Simulation summary

MACE-MPA-0 (machine-learned potential) gives Rh5NiAl4 (P4/mmm) a ΔHf of -0.86 eV atom⁻¹.